| crystal | symmetry | case | method | remark | result |
|---|---|---|---|---|---|
| Ca2ScSbO6 | C2/m | - | r2SCAN meta-GGA | - | slope of E_g versus pressure 42.1 meV/GPa; computed hydrostatic deformation potential of the gap (dE_g/dlnV) -6.89 eV; computed volume deformation potential of the minimum direct band gap -6.89 eV; bulk modulus B 164 GPa |
| Mn3MgCuO8 | C2/m | - | r2SCAN+U | - | mean Cu spin magnetic moment including the spin polarization it induces 1 μ_B |
| YbTl3S3 | P2_1/m | - | r2SCAN+rVV10 | - | enthalpy of formation -1.05 eV atom⁻¹ |
| Ir2ScSiB | I4mm | 193Ir Mössbauer resonance | r2SCAN meta-GGA | - | Ir isomer shift relative to Ir metal 0.23 mm/s |
| Pt2MgCa2Ge3 | Cm | - | r2SCAN meta-GGA | - | Fermi-level DOS including spin-orbit effects 0.34 per eV per atom |
| Sr3Sb5 | P-1 | - | HSE06 hybrid DFT | - | computed E_gap 0.00 eV |
| Ga4Ni3Y | P4/mmm | - | r2SCAN meta-GGA | - | ρλ product along the least favorable axis 13.7 ×10⁻¹⁶ Ω m² |
| Li3AgPu2S6 | C2/m | - | r2SCAN meta-GGA | - | J_s 0.39 T |
| Ca6N3H2I | P-3m1 | - | r2SCAN shifted to the HSE06 gap + spin-orbit coupling | - | long-wavelength limit of the optical refractive index n_∞ 2.20; optical dielectric constant 4.83; 589 nm refractive index 2.33; optical anisotropy Δn in the long-wavelength limit 0.068; Δn at 589 nm 0.100; direct absorption onset at α = 1 μm⁻¹ 3.26 eV |
| BaPt4Sn2 | I4/mcm | - | r2SCAN meta-GGA | - | volume per atom 21.1 Å³ per atom |
| Pd2RhCoAs2 | P-4m2 | - | r2SCAN meta-GGA | - | N(E_F) 0.16 per eV per atom |
| PtLaCaSr2 | P4/mmm | - | r2SCAN meta-GGA | - | N(E_F) 0.70 per eV per atom |
| PbRbSb | Pnma | - | r2SCAN+rVV10 | - | V_zz(Rb) 1.55 ×10²¹ V/m²; EFG asymmetry parameter η at the Rb site 0.60; Rb NQCC (absolute value) 5.01 MHz; highest Rb NQR frequency 2.65 MHz; V_zz(Pb) 6.60 ×10²¹ V/m²; EFG asymmetry parameter η at the Pb site 0.29 |
| GaPdZr2 | Amm2 | - | r2SCAN meta-GGA | - | J_s 0.057 T; degree of spin polarisation at the Fermi energy 2 % |
| Zn3IrSc3Ge2 | P-62m | - | r2SCAN meta-GGA | metallic, and in good metals electrons carry most of the heat | electron thermal conductivity k_e at 300 K (WF law) 14 W/m-K; B/G 1.92; longitudinal elastic wave velocity (v_l) 5.05 km/s; transverse speed of sound 2.80 km/s; average acoustic velocity 3.12 km/s; Debye temperature 360 K; theoretical minimum κ_L 0.89 W/m-K |
| GaK | Pnma | - | r2SCAN meta-GGA | - | second-order elastic constant C44 1.6 GPa; second-order elastic constant C55 9.2 GPa; second-order elastic constant C66 4.4 GPa |
| Zr2CSe | R-3m | - | r2SCAN meta-GGA | - | real part of the dielectric constant at a wavelength of 633 nm 4.6; imaginary part of the dielectric function at 633 nm 6.5 |
| C9H11BrN2O3 | P-1 | - | r2SCAN+rVV10 | - | ΔE(VB1–VB2) 0.39 eV |
| Rh5WTi6 | Cmmm | - | r2SCAN meta-GGA | - | bare Drude plasma energy 4.08 eV; minimum principal-axis bare plasma energy ħω_p,min 3.61 eV; energy of the lowest-lying plasmon 11.45 eV; solar absorptance at zero transmittance 41 %; visible light transmission (VLT) through a 10 nm film 15 %; spectral width of the hyperbolic regime 0.00 eV |
| V2Dy5O12 | P-1 | - | r2SCAN+U | - | m*_DOS (electrons) 25 m₀; effective density of states for electrons at T = 300 K 3.1e+21 per cm³; energy separation to the next conduction band of the same spin 0.31 eV; effective mass of a hole (m*_h) 9.2 m₀; density of states effective mass of holes 11 m₀; N_v at 300 K 9.7e+20 per cm³ |
| C24H22Br6N4O2Pt | P-1 | - | r2SCAN+rVV10 | - | second-order elastic constant C24 1.0 GPa; second-order elastic constant C25 0.8 GPa; second-order elastic constant C26 -4.9 GPa; second-order elastic constant C34 1.3 GPa; second-order elastic constant C35 4.4 GPa; second-order elastic constant C36 -1.4 GPa |
| CrCm6Si2S14 | P3 | - | r2SCAN meta-GGA | - | volume per atom 21.6 Å³ per atom |
| Ca3Te2Se | Immm | - | r2SCAN + spin-orbit coupling | - | valence-band spin-orbit splitting Δ_SO 0.75 eV; hole-band spin splitting 0.00 meV; valence-band spin-splitting constant 0.00 eV Å; conduction-band spin splitting 0.00 meV; k-linear conduction-band spin-splitting coefficient 0.00 eV Å |
| NbPdPt | Pmmm | - | r2SCAN meta-GGA | - | Fermi-level DOS including spin-orbit effects 0.59 per eV per atom |
| C14H11NO | P-1 | - | r2SCAN+rVV10 | - | hull distance 157 meV per atom; crystal binding energy relative to isolated atoms 5.32 eV atom⁻¹; density 1.40 g/cm³ |
| HgKRbBr4 | P2_1/m | - | r2SCAN+rVV10 | - | mean atoms-in-molecules (AIM) charge on Rb 0.86 e; mean atoms-in-molecules (AIM) charge on K 0.85 e; mean atoms-in-molecules (AIM) charge on Hg 0.65 e; mean atoms-in-molecules (AIM) charge on Br -0.59 e |
| Ba2MgSb2 | Cmc21 | - | r2SCAN+rVV10 | - | bulk modulus B 32 GPa |
| IrY2Ge | P2_1/m | - | r2SCAN meta-GGA | - | d_NN(Ir–Ge) 2.65 Å; d_NN(Y–Ir) 2.85 Å |
| RuFeMn6 | Cmmm | - | r2SCAN meta-GGA | - | net magnetic moment μ 1.20 Bohr magnetons per atom |
| CuRh2Ca2Si3 | Amm2 | - | r2SCAN meta-GGA | - | real part of the dielectric constant at a wavelength of 633 nm -2.4; imaginary part of the dielectric function at 633 nm 17 |
| C10H12N2O5 | P2_1 | - | r2SCAN+rVV10 | - | average Bader volume per C atom 7.4 Å^3; average Bader volume per H atom 5.5 Å^3; average Bader volume per O atom 15.3 Å^3; average Bader volume per N atom 13.6 Å^3 |
| Y3NS2 | P-3m1 | - | r2SCAN meta-GGA | - | average Bader volume per Y atom 14.6 Å^3; average Bader volume per N atom 17.7 Å^3; average Bader volume per S atom 25.6 Å^3 |